Computed values

Q: What does r2SCAN give for Pr$_2$SnS$_5$ in Pbam, No. 55?
A: The m*$_{DOS}$ (electrons) is 0.19 m_0, the effective density of states in the conduction band at 300 K is 2.1e+18 cm⁻³, the energy separation to the next conduction band is 0.89 eV, the valence-band hole effective mass is 0.80 m_0, the density-of-states mass m$_d$* for holes is 1.3 m_0 and the VB effective density of states at 300 K is 3.9e+19 cm⁻³.

Q: What does r2SCAN+rVV10 give for (C$_{12}$H$_{14}$N$_2$)Cl$_2$ in P$\bar{1}$, No. 2?
A: The C 2p PDOS per atom integrated over occupied states is 2.8, the centroid of the occupied C 2p PDOS (E$_{VBM}$ = 0) is -4.89 eV, the H 1s PDOS per atom integrated over occupied states is 0.6, the centroid of the occupied H 1s PDOS (E$_{VBM}$ = 0) is -5.48 eV, the N 2p PDOS per atom integrated over occupied states is 3.4 and the centroid of the occupied N 2p PDOS (E$_{VBM}$ = 0) is -6.60 eV.

Task: estimate the r2SCAN+rVV10 result for Ni$_2$VTe$_3$ in P2$_1$/m, No. 11.
Answer: average volume per atom 22.0 Å^3/atom

Task: estimate the HSE06 result for TlAc2PaS6 in R3.
Answer: theoretical minimum direct energy gap 2.55 eV, theoretical band gap including spin-orbit coupling 2.26 eV and theoretical min. direct gap (incl. SOC) 2.30 eV

Task: estimate the r2SCAN result for LaRh$_2$In$_2$ in P4/nmm, No. 129.
Answer: average volume per atom 22.1 Å^3/atom

Task: estimate the HSE06 result for C$_2$H$_{12}$BI$_3$N$_2$ in P2$_1$/m, No. 11.
Answer: theoretical E$_g$ 1.78 eV

Task: estimate the r2SCAN result for Ba$_3$Pt$_2$InO$_9$ in P6$_3$/mmc, No. 194.
Answer: magnetization M 0.06 μB per atom

Q: What does r2SCAN give for Sc$_2$V$_4$Ga$_3$C$_3$ in C2/c, No. 15?
A: The V$_{zz}$(Sc) is 1.63 ×10²¹ V/m², the asymmetry parameter of the electric field gradient at Sc is 0.62, the unsigned quadrupole coupling constant (QCC) of Sc is 8.70 MHz and the position of the highest-frequency peak in the scandium NQR spectrum is 1.79 MHz.